Simulation summary

Q: What does transition-state theory on rev-vdW-DF2//r²SCAN+rVV10 (no better than guessing on published processes) give for the initial uptake of tricarbonyl(trimethylenemethane)ruthenium after the inhibitor (dimethylamino)trimethylsilane (100 Pa; a layer with a one-molecule gap in each cell wherever it stays) on TiN(111), with a full layer of F in the places of the next N versus amorphous SiO2 with 4.1 OH per nm² (precursor at 10 Pa) (remark: this method missed its lab check on sticking probabilities; first steps on ideal surfaces, not a film's selectivity; one patch of a glass that a learned potential made; the limits are for a further step that takes 1 s or no time; the reference surface relaxed to a lower form; the slab has a lower form; this approach missed its lab check on selectivity; uptake on F-covered TiN may be too high; uptake on SiO2 is rough)?
A: The lower limit of log10 of the uptake rate on F-covered TiN over that on SiO2 (250 °C) is -2.2 and the upper limit of log10 of the uptake rate on F-covered TiN over that on SiO2 (250 °C) is 0.3.